At the r²SCAN+rVV10 level, AlEt3 adsorbed on bare Pd(111) (coverage 0.95 per nm², intact) (remark: partly dissociated, with a bond stretched by over 18%; at best metastable, as a reacted form is lower in r2SCAN+rVV10) shows a surface deformation energy of 0.22 eV, a ΔE<sub>def</sub> of the adsorbate of 3.79 eV, an interaction energy between the deformed adsorbate and the deformed surface of -7.02 eV and an E<sub>ads</sub>,nl (nonlocal dispersion part of the adsorption energy) of -0.86 eV. According to LAK on r²SCAN geometries, a Zn atom (bonded to 4 O; 2.60 Å from the defect) at interstitial H (charge -1; as a hydroxyl; nearest metals Zn at 2.5 Å, Zn at 2.6 Å, Ga at 2.6 Å, Zn at 2.7 Å and Zn at 3.0 Å) in amorphous multicomponent oxide with In, Ga and Zn cations in a mole ratio of 5:1:6 (remark: such values missed their lab check; a learned potential made the glass; it may ionize in a larger cell; metals trap two of the electrons, and in HSE06 such forms are almost never as stable as charge +1; includes a lasting rearrangement of the glass) has a QCC C_Q for Zn-67 of 19.7 MHz.